DFT results

Task: estimate the r2SCAN+rVV10 result for the band of the Si-O stretch of OH bonded to Si (mixed with the Si-O stretch of O bonded to Hf and Si; the higher in wavenumber of 2 such; one mode per cell) at the reacting site after the step O-H* + O-HfBr3* → (O)2HfBr2* + HBr (earlier: HfBr4 binds at O-H and loses Br as HBr) on amorphous SiO2 with 4.1 OH per nm² (1.5 nm² cell) (remark: one small patch, and a learned potential made the glass; the product may have lower forms).
Answer: average bond length for the stretching mode 1.606 Å, Cartesian force constant of the bonded pair projected onto the bond axis 29.5 eV/Å² and contribution of the assigned motion to the band 44 %